Q: What does DFT (PBE) give for a Sb-on-Si substitution (next to 4 Ge, 5 Ni and 1 Pt) in ordered PtNiGe0.5Si1.5 (P4mm) (-2% biaxial strain in the (001) plane, 1/12 doping)?
A: The unit-cell parameter a is 3.291 Å, the lattice parameter c is 10.19 Å, the average bond length at the dopant site (10 nearest neighbors) is 2.749 Å and the ΔV_atom/V_atom is 1.815 %.

Q: What does DFT (r2SCAN) give for Bi substituting for V in rutile VO2 (P42/mnm) (1 in 8)?
A: The unit-cell parameter a is 4.599 Å, the lattice parameter c is 2.966 Å, the average bond length at the dopant site (6 nearest neighbors) is 2.232 Å and the ΔV_atom/V_atom is 7.116 %.

Task: estimate the DFT (PBEsol) result for W3Ge2Si4 (C2/m).
Answer: unit-cell parameter a 12.13 Å, length of lattice vector b 4.579 Å, lattice parameter c 4.579 Å, ρ 10.76 g/cc, mean NN distance 2.599 Å and conventional-cell β 100.9 °

Q: What does DFT (PBE) give for ordered Hf0.5Zr0.5Si2 (Pmma)?
A: The unit-cell parameter a is 3.671 Å, the length of lattice vector b is 3.693 Å, the lattice parameter c is 14.70 Å, the ρ is 6.367 g/cc, the mean NN distance is 2.578 Å and the minimum distance between any two atoms is 2.411 Å.